Simulation summary

| Compound | Symmetry | System | Theory | Remark | Result |
|---|---|---|---|---|---|
| attack of the HO2⁻ anion on the Si-N bond of the silicon nitride model cluster Si(NHSiH3)3-NH2 in aqueous solution, cleaving it with the O-O bond of the anion preserved | - | plus 3 explicit H2O, etchant conc. 1 M, proceeding associatively | PBE0-D3(BJ)/SMD//B3LYP-D4 | this method missed its lab check; ωB97M-V's Si-N barriers are far below those from measured etch rates | activation free energy at 25 °C (largest rise from the reactants or any earlier minimum) 41.3 kJ/mol; log10 of the pseudo-first-order Eyring rate constant per bond in s⁻¹ at 25 °C and 1 mol/L etchant 5.6 |
| W (wolfram) | Pm-3n | Sc diffusion via vacancies, substitutional on the W site, paired with V_W | RPBE on r2SCAN geometries | the same calculation in r2SCAN missed its lab check on differences between solutes | activation energy for diffusion including vacancy formation, thermal equilibrium vacancies 6.22 eV; activation energy of diffusion at a fixed vacancy concentration 2.75 eV |
| AlAs (F-43m) with Si replacing 3.12% of the As atoms (6.8×10²⁰ cm⁻³) | - | neutral dopants on a regular lattice, r2SCAN cell of the dopant-free crystal | DFT-r2SCAN | not checked against measurements | mean linear strain ε_lin if the fixed-cell constraint were released 0.042 %; linear lattice strain per unit dopant concentration 0.62 Å3; computed energy gap change attributable purely to doping-induced lattice strain 0.002 eV |
| gaseous GeF(hmds) | - | name: (bis(trimethylsilyl)amido)fluorogermanium | G0W0@ωB97X-D3(BJ)//ωB97X-D3(BJ) | - | negative of the energy of occupied level 13 relative to vacuum, counted from the highest, degenerate levels grouped 14.2 eV; negative of the energy of occupied level 14 relative to vacuum, counted from the highest, degenerate levels grouped 14.3 eV; negative of the energy of occupied level 15 relative to vacuum, counted from the highest, degenerate levels grouped 14.4 eV; negative of the energy of occupied level 16 relative to vacuum, counted from the highest, degenerate levels grouped 14.6 eV; negative of the energy of occupied level 17 relative to vacuum, counted from the highest, degenerate levels grouped 14.8 eV; negative of the energy of occupied level 18 relative to vacuum, counted from the highest, degenerate levels grouped 15.0 eV |
| interstitial H near the interfaces of HfO2 on an interfacial SiO2 layer on Si(001) | - | defect 1.4 Å deep in amorphous SiO2 from its interface (no. 1) with the top surface of (001)-oriented Si, bonding to 2 Si at net charge +1 and 1 Si at -1 | DFT-r2SCAN | one site in one model; its rebonding leaves an atom further out short of a bond; its depth differs with its charge; the same calculation in HSE06 missed its lab check | effective electron correlation energy, U_eff, of the defect in charge state 0 0.35 eV |
| diamond cubic elemental silicon | - | nearest-neighbor Au_Si–C_i pair, N↑ − N↓ equivalent to 2 μB at q = +1 and 1 μB at q = 0 | HISS | the same atoms are lower as another defect; the spin is unsure; this method missed its lab check | (+/0) donor level above the valence band 0.25 eV; (+/0) donor level below the conduction band 1.18 eV |
| H2O* → OH* + H* on Ru(0001) already carrying 2.9 × 10¹⁴ PF3/cm² | - | A = 1.02 nm² | rev-vdW-DF2 | this method missed its lab check on clean surfaces' barriers; any barrier to entering the layer is left out | ETS − E(gas-phase reactant) 0.18 eV |
| single Zn_Si substitution 5.1 Å below the Si-terminated (021) surface of C49-TiSi2 | - | axes labelled so that a < c < b | RPBE on rescaled rev-vdW-DF2 geometries | the same calculation in rev-vdW-DF2 missed its lab check on pure metals; the real surface would probably be partly covered by its own adatoms | substitution energy E_sub (Zn on the Si site, elemental solid reference states) 0.54 eV |